Computed values

We ran HSE06 on r²SCAN geometries on GaN (P63mc) with Hf on 6.25% of the Ga sites (2.7×10²¹ cm⁻³) (periodic array of neutral dopants, at the undoped r2SCAN lattice, no spin-orbit coupling) (remark: not checked against measurements) and found that its mean energy of the third-lowest Hf d level in the conduction band (above the valence band edge) is 6.07 eV, its bottom of the third-lowest Hf d level in the conduction band (above the valence band edge) is 5.90 eV, its top of the third-lowest Hf d level in the conduction band (above the valence band edge) is 6.39 eV, its filling of the third-lowest Hf d level in the conduction band is 0.0 % and its share on Hf of the third-lowest Hf d level in the conduction band is 52 %.